Task: estimate the r²SCAN+rVV10 result for Tl2SeBr6 [I4/m, No. 87].
Answer: cell volume per atom 30.3 Å^3/atom

Q: What does r2SCAN meta-GGA give for WFeC [Pnma, No. 62]?
A: The B0 is 295 GPa.

Q: What does r2SCAN meta-GGA give for La2TeI2 [R-3m, No. 166]?
A: The cell volume per atom is 40.4 Å^3/atom.

Q: What does r²SCAN+U+rVV10 give for Ba2CoO3I [Cmcm, No. 63]?
A: The magnetic moment per atom is 0.00 μB/atom.

Task: estimate the HSE06 hybrid DFT result for cubic rubidium lead trifluoride.
Answer: calculated minimum vertical gap between the valence and conduction bands 3.87 eV

Q: What does r2SCAN meta-GGA give for orthorhombic lanthanum orthoborate?
A: The formation energy is -3.34 eV atom⁻¹.

Q: What does DFT (PBE) give for Nb3Mn3Ge2As [P-62m, No. 189]?
A: The largest site-resolved magnetic moment is 2.31 Bohr magnetons and the abs(P(EF)) is 8 %.

Q: What does DFT (PBE) give for Mo5B2P [I4/mcm, No. 140]?
A: The cell volume per atom is 12.5 Å^3/atom.

Q: What does r²SCAN+U give for NaMnFeO4 [P-1] (remark: the magnetic order is undecided)?
A: The largest site-resolved magnetic moment is 3.93 Bohr magnetons, the magnetization is 0.28 T and the energy of the lowest non-ferromagnetic order relative to the ferromagnetic state is -28 meV per magnetic atom.

Task: estimate the r2SCAN meta-GGA result for (ClO2F)2(Cl2)(ClF3)2 [P-1, No. 2].
Answer: formation energy -0.41 eV atom⁻¹

Task: estimate the r2SCAN meta-GGA result for RbIO4 (rubidium metaperiodate) [I41/amd, No. 141].
Answer: formation energy -0.70 eV atom⁻¹

Q: What does r²SCAN+rVV10 give for LiMnGeF7 [C2, No. 5]?
A: The magnetic moment per atom is 0.00 μB/atom.

Q: What does r2SCAN meta-GGA give for Eu6Pb2NF [Fm-3m, No. 225]?
A: The formation energy is -1.36 eV atom⁻¹.

Q: What does r2SCAN meta-GGA give for NaGdCuI5 [P-1, No. 2]?
A: The magnetic moment per atom is 0.88 μB/atom.

Task: estimate the DFT (PBE) result for Tl4SiS4 [Cc].
Answer: formation energy -0.54 eV atom⁻¹

Q: What does AFQMC on cohesion (with the RPA's size correction) give for Cs2NaCuH6 [I4/mmm, No. 139]?
A: The atomisation energy per atom calculated with AFQMC is 2.07 eV atom⁻¹ and the correlation fraction of the cohesive energy (E_coh^corr/E_coh) is 40 %.

Task: estimate the DFT (PBE) result for NbIrGa [F-43m, No. 216].
Answer: magnetic moment per atom 0.00 μB/atom

Q: What does HSE06 hybrid DFT give for CaBiSc3Te4 [P2/m, No. 10]?
A: The calculated band gap is 0.00 eV.

Task: estimate the HSE06 hybrid DFT result for Y3CuGeSe7 [P63, No. 173].
Answer: cell volume per atom 23.3 Å^3/atom

Task: estimate the vdW-DF3-opt2 result for CsSrI3 [Cmcm].
Answer: calculated band gap 3.64 eV

Task: estimate the HSE06 hybrid DFT result for FePO4 [Cmcm].
Answer: calculated minimum vertical gap between the valence and conduction bands 3.42 eV

Task: estimate the DFT (PBE) result for PrSF [P4/nmm, No. 129] (remark: 4f levels left out).
Answer: calculated minimum vertical gap between the valence and conduction bands 1.26 eV
Experiment gives it an optical gap of 2.6 eV (tetragonal, PbFCl type, diffuse reflectance).

Q: What does r²SCAN+rVV10 give for ordered ZnTe0.75S0.25 [P-43m, No. 215]?
A: The frequency of the lowest Γ-point optical mode is 60 cm⁻¹ and the maximum zone-center phonon frequency with LO-TO splitting is 282 cm⁻¹.

Task: estimate the r2SCAN meta-GGA result for I-Cu2WS4 [I-42m].
Answer: magnetic moment per atom 0.00 μB/atom